Computed values

DFT-PBEsol predicts that cubic ordered Sr0.25Ca0.75F2 (Pm-3m, No. 221) has a theoretical energy band gap of 6.99 eV.

WC+SOC gives hexagonal LiPt5 (P6/mmm, No. 191) a theoretical energy band gap of 0.00 eV.

DFT-PBEsol predicts that tetragonal GeSiV (I4mm, No. 107) (on the lattice of WGeSi) has a theoretical energy band gap of 0.00 eV.

GW (G₀W₀@PBE) gives K2S (Fm-3m) a theoretical energy band gap of 4.22 eV.

r2SCAN+rVV10 predicts that SrRh2Ge2 (I4/mmm) has a theoretical energy band gap of 0.00 eV.

HSE06@PBE predicts that ZnSiN2 (R3m) has a theoretical energy band gap of 2.22 eV.

GW (G₀W₀@PBEsol) predicts that gallium arsenide (-1.5% uniaxial strain along [001]) has a theoretical energy band gap of 1.16 eV. In the lab, unstrained GaAs (F-43m) shows a band gap of 1.42 eV (298 K, direct).

DFT-PBE gives hexagonal WC (P-6m2) (+2.4% uniaxial strain along [0001]) a theoretical energy band gap of 0.00 eV. Measurements on unstrained WC (P-6m2) find a band gap of 0 eV (a metal, no gap).

DFT-PBEsol predicts that zincblende lithium iodide has a theoretical energy band gap of 4.32 eV. Experimentally, LiI (NaCl structure, Fm-3m) has a band gap of 6.1 eV.

GW (G₀W₀@PBE) predicts that PbFCl-type CaClF has a theoretical energy band gap of 9.04 eV.

DFT-PBE gives rhombohedral MoN2Ti (R3m, No. 160) (on the lattice of HfTiN2) a theoretical energy band gap of 0.00 eV.

rSCAN gives trigonal AlInN3Sc (P3m1, No. 156) (on the lattice of ScInGaN3) a theoretical energy band gap of 2.08 eV.